## a-InZnO (In:Zn = 1:2), O atom (bonded to 3 In and 1 Zn; 3.94 Å from the defect) at an O vacancy holding one H (charge +1; as H on metal; the missing O was bonded to 4 Zn; nearest metals Zn at 1.9 Å, Zn at 1.9 Å, Zn at 2.0 Å, Zn at 2.5 Å and Zn at 3.5 Å)
DFT-r2SCAN results
remark: such values missed their lab check; a learned potential made the glass
quadrupole coupling C_Q of ¹⁷O: -1.87 MHz
field-gradient asymmetry η: 0.89

## amorphous oxide with a metal composition of In:Ga:Zn = 1:4:1, O atom (bonded to 3 Ga; 3.25 Å from the defect) at interstitial H (charge +1; as a hydroxyl; nearest metals Ga at 2.5 Å, Ga at 2.6 Å, Ga at 2.6 Å, Ga at 3.1 Å and Ga at 3.2 Å)
HSE06 on r²SCAN geometries results
remark: such values missed their lab check; a learned potential made the glass
quadrupole coupling C_Q of ¹⁷O: 6.46 MHz

## amorphous oxide with a metal composition of In:Ga:Zn = 1:1:2, O atom (bonded to 1 In, 1 Ga and 1 Zn at 1.80 to 2.12 Å), defect-free quenched configuration #7
HSE06 on r²SCAN geometries results
remark: such values missed their lab check; a learned potential made the glass
quadrupole coupling C_Q of ¹⁷O: 5.34 MHz

## low-density amorphous structure of InGaZnO<sub>4</sub> at 5.24 grams per cubic centimetre, O atom (bonded to 2 In and 1 Zn; 3.50 Å from the defect) at interstitial H (charge +1; as a hydroxyl; nearest metals Zn at 2.4 Å, Zn at 2.4 Å, Zn at 2.7 Å, In at 2.8 Å and Ga at 2.9 Å)
LAK on r²SCAN geometries results
remark: such values missed their lab check; a learned potential made the glass; includes a lasting rearrangement of the glass
quadrupole coupling C_Q of ¹⁷O: 5.82 MHz